Simulation summary

reconstructed a-Al2O3 surface with OH, where Cl has displaced OH at 5.4 per square nanometre, recoil ejection of AlCl2 from the surface, kick along the outward normal to the group AlCl2 as a whole, which has 2 Al-O bonds to the surface and whose Al lies 1.77 Å below the highest atom, 1.11 nm² cell at 0 K, one trajectory after a recoil of 23.68 eV | r2SCAN molecular dynamics (remark: a learned potential made the glass) | m(AlCl2) within the atomic spheres at t = 7.9 fs: 0.00 μB | m(AlCl2) within the atomic spheres at t = 15.9 fs: 0.00 μB | m(AlCl2) within the atomic spheres at t = 24.04 fs: 0.00 μB | m(AlCl2) within the atomic spheres at t = 32.35 fs: 0.00 μB | m(AlCl2) within the atomic spheres at t = 40.85 fs: 0.00 μB | m(AlCl2) within the atomic spheres at t = 51.08 fs: 0.00 μB